First-principles data

Within r2SCAN+rVV10 on rev-vdW-DF2 geometries, one Rh atom on defect-free freestanding single-layer 1H-TaS2 (remark: not checked against measurements; noisy, as this method makes the sheet falsely magnetic) is found to have a barrier to pass through the sheet from its deepest site of 2.90 eV.